[HSE06] 4H-silicon carbide, Ru-on-Si substitution, 4H polytype, charge +1, spin 1/2, on the hexagonal site of Si, about C1 symmetry, nucleus: Si with 4 C at 1.87 to 1.90 Å, 3.11 Å from the atom with the most spin (remark: sensitive to the k-mesh; rough, as it's sensitive to the k-mesh; the isotropic part lacks core polarization): ²⁹Si isotropic hyperfine coupling constant = -15.3 MHz, axial spin-dipolar term b of the ²⁹Si A-tensor (A∥ = a_iso + 2b) = -2.35 MHz
[PBEsol on HSE06 geometries] zinc-blende SiGe (space group F-43m), Pd on Si's site, an ordered alloy, charge +1, spin 1/2, about C3v symmetry, nucleus: Si with 4 Ge at 2.40 Å, 5.99 Å from the atom with the most spin, mean of 3 alike (remark: sensitive to the k-mesh; the isotropic part lacks core polarization): ²⁹Si isotropic hyperfine coupling constant = -8.31 MHz, axial spin-dipolar term b of the ²⁹Si A-tensor (A∥ = a_iso + 2b) = -1.93 MHz
[PBEsol on HSE06 geometries] beta-silicon nitride, Sc-on-Si substitution, charge 0, spin 1/2, about Cs symmetry, nucleus: Si with 4 N at 1.71 to 1.74 Å, 1.74 Å from the atom with the most spin, the lower in isotropic coupling's size of 2 such (remark: the isotropic part lacks core polarization): ²⁹Si isotropic hyperfine coupling constant = 14.6 MHz, axial spin-dipolar term b of the ²⁹Si A-tensor (A∥ = a_iso + 2b) = 0.34 MHz
[r²SCAN on HSE06 geometries] diamond cubic silicon, F-Te pair (Fᵢ–Te_Si), charge 0, spin 1/2, about C3v symmetry, nucleus: Si with 3 Si at 2.34 Å and 1 Te at 2.61 Å, with the most spin, mean of 3 alike (remark: the cell is far too small for this state; sensitive to the k-mesh; the isotropic part lacks core polarization): ²⁹Si isotropic hyperfine coupling constant = -11.8 MHz, axial spin-dipolar term b of the ²⁹Si A-tensor (A∥ = a_iso + 2b) = -6.57 MHz
[HSE06] hafnon (hafnium silicate), Si-Si pair (Si_Hf–Si_Hf), charge -1, spin 1/2, about C1 symmetry, nucleus: Si with 4 O at 1.67 to 2.07 Å, part of the defect and with the most spin (remark: this charge is never the stable one; the isotropic part lacks core polarization): ²⁹Si isotropic hyperfine coupling constant = -1646 MHz, axial spin-dipolar term b of the ²⁹Si A-tensor (A∥ = a_iso + 2b) = -56.3 MHz
[r²SCAN on HSE06 geometries] alpha-quartz silica, Hf-Hf pair (Hf_Si–Hf_Si), charge +1, spin 1/2, about C1 symmetry, nucleus: Si with 4 O at 1.61 Å, 4.22 Å from the atom with the most spin (remark: the isotropic part lacks core polarization): ²⁹Si isotropic hyperfine coupling constant = -0.52 MHz, axial spin-dipolar term b of the ²⁹Si A-tensor (A∥ = a_iso + 2b) = -0.26 MHz
[r²SCAN on HSE06 geometries] disilicon dinitride oxide (space group Cmc2₁), Mn-on-Si substitution, charge -2, spin 5/2, about C1 symmetry, nucleus: Si with 1 O at 1.56 Å and 3 N at 1.75 Å, 3.13 Å from the atom with the most spin (remark: the isotropic part lacks core polarization): ²⁹Si isotropic hyperfine coupling constant = -5.55 MHz, axial spin-dipolar term b of the ²⁹Si A-tensor (A∥ = a_iso + 2b) = -0.50 MHz
[HSE06] HfZrO4 (space group Pc), Si on Hf's site next to a vacancy of O, polar orthorhombic phase, Hf and Zr in alternate (001) planes, charge +1, spin 1/2, on the O site with 2 Hf and 2 Zr at a mean 2.19 Å, about C1 symmetry, nucleus: Si with 5 O at 1.72 to 1.87 Å, part of the defect, 3.79 Å from the atom with the most spin (remark: this charge is never the stable one; the isotropic part lacks core polarization): ²⁹Si isotropic hyperfine coupling constant = -6.19 MHz, axial spin-dipolar term b of the ²⁹Si A-tensor (A∥ = a_iso + 2b) = -0.39 MHz